DFT results

Task: estimate the r2SCAN meta-GGA result for MgSnO2F2 (No. 51).
Answer: formation energy per atom -2.81 eV/atom

Task: estimate the r2SCAN+rVV10 result for SnAs2 (No. 55) (temperature: 300).
Answer: κph ∥ c (300 K, BTE, r2SCAN) 16.71 W/m·K